LaCu2Al3 in P6/mmm, #191 was studied in r2SCAN, where its energy of formation equals -0.5 eV per atom. Within r2SCAN, CaRhGe3 in I4mm, #107 is found to have a resistivity at 300 K of 32 μΩ cm. Hg2Cd2Se2TeS in P1, #1 was studied in HSE06, where its theoretical smallest direct gap equals 0.720 eV and its hole mass (harmonic mean over directions) equals 0.166 m_e. Within PBEsol, CuAu-ordered GaAlAs2 in P-4m2 (-1.5% biaxial strain in the (100) plane) (remark: without LO-TO splitting) is found to have a top optical phonon of 374 cm⁻¹. chalcopyrite LiInTe2 was studied in r2SCAN+rVV10 (remark: doubtful: it includes the strain energy of another functional's geometry), where its energy of formation equals -0.7 eV per atom. Within r2SCAN, LaAgPdIn in R3m, #160 is found to have an energy of formation of -0.6 eV per atom. Within PBEsol, TiSiO4 in Cmmm (remark: doubtful: two programs disagree under PBEsol) is found to have a mean lattice thermal conductivity at 300 K of 25.16 W/(m K) and a mean lattice thermal conductivity at 300 K with a single isotope of each element of 25.37 W/(m K). Within r2SCAN, ZrAu in P4/nmm, #129 is found to have a volume of 20 Å³ per atom. Within mBEEF, Hg2SnGeP4 in I-4, #82 is found to have a volume of 24 Å³ per atom. Y6In3PN2 in C2/m, #12 (on the lattice of Sc6In3PN2) was studied in HSE06, where its theoretical band gap equals 0.0 eV. Within PBEsol+DMFT, VTl2F4 in I4/mmm, #139 (+2.4% biaxial strain in the (001) plane) is found to have a largest lasting moment of a d shell in the paramagnet of 2.958 μB and a largest instantaneous moment of a d shell of 2.998 μB. Within SevenNet-l3i5 (machine-learned potential), BaMg2S3 in Immm, #71 is found to have a bulk modulus of 53 GPa. Within PBEsol, CaMg2NSb in P4/mmm, #123 is found to have an elastic constant C44 of 56.73 GPa, a Poisson's ratio (Hill average) of 0.184, a longitudinal speed of sound in a polycrystal of 6.103 km/s, a transverse speed of sound in a polycrystal of 3.797 km/s and an elastic Debye temperature of 472.9 K. Within PET-MAD-S 1.6 (machine-learned potential), Cs2Rb3LiF6 in C2, #5 is found to have a lowest optical phonon at the zone centre (negative if imaginary) of -112.2 cm⁻¹. Within HSE06, Li2AlIrO4 in P2/m, #10 (-2% biaxial strain in the (100) plane) is found to have a theoretical band gap of 3.2 eV. Within HSE06, CaGeN in P4/nmm, #129 (+2% uniaxial strain along [001]) (remark: without LO-TO splitting) is found to have a top optical phonon of 728 cm⁻¹. Ca2ZnCdSi2 in C2/m, #12 was studied in r2SCAN+D4, where its density of states within about 0.4 eV of the Fermi level equals 0.202 states/eV per atom. Within PET-MAD-S 1.6 (machine-learned potential), InAl3N2As2 in P3m1, #156 (at 5 GPa) (remark: without LO-TO splitting) is found to have a top optical phonon of 734 cm⁻¹. Within PBEsol, Cd5HgSSe5 in R3, #146 is found to have a hole mass (harmonic mean over directions) of 0.122 m_e, a shear modulus (Hill average) of 15.08 GPa, a Young's modulus (Hill average) of 41.30 GPa, an elastic constant C11 of 73.88 GPa and an elastic constant C12 of 45.26 GPa. Within HSE06, SnGe7Si4 in P1, #1 (remark: doubtful) is found to have a mean electron mass of 0.26 electron masses. MnFeSe2 in P-4m2, #115 was studied in LDA+SOC, where its net moment equals 0.8 μB per atom. Within HSE06, Sr2Ga2Al2Te5S3 in P1, #1 is found to have a theoretical band gap of 2.4 eV. Within PBEsol, MoWIrNi in Fmmm is found to have a density of states within about 0.4 eV of the Fermi level of 0.725 states/eV per atom, a shear modulus (Hill average) of 144.2 GPa, a Young's modulus (Hill average) of 374.6 GPa, a highest zone-centre vibration of the computed cell of 248.5 cm⁻¹, an energy of mixing from Mo2IrNi and W2IrNi in the Pmmm structure of -3.273 meV/atom and a Poisson's ratio (Hill average) of 0.299. Within MACE-MPA-0 (machine-learned potential), Li3SbSe2Te2 in Cmm2 (remark: without LO-TO splitting) is found to have a top optical phonon of 334 cm⁻¹. Pd4Ge in Cmmm, #65 was studied in TM, where its energy of formation equals -0.3 eV per atom. Within r2SCAN-L, Zn5STe4 in R3m, #160 (remark: doubtful: it includes the strain energy of another functional's geometry) is found to have an energy of formation of -0.6 eV per atom. Within BEEF-vdW, L10 CoPt in P4/mmm, #123 (+2.4% uniaxial strain along [110], other dimensions held) (remark: without LO-TO splitting) is found to have a top optical phonon of 192 cm⁻¹. Within r2SCAN, YInSc2Al2N6 in Cm, #8 is found to have an energy of formation of -1.4 eV per atom. Within AM05, Na2AgPO4 in I-42m, #121 is found to have a theoretical smallest direct gap of 2.689 eV. Within B3PW91, Cu2ZnHfSe4 in I-42m, #121 is found to have a theoretical band gap of 2.3 eV. Al8As3N5 in I-4m2 was studied in optB86b-vdW, where its theoretical band gap equals 0.0 eV. Within rVV10, CrRh3 in Pm-3m is found to have a volume of 14 Å³ per atom.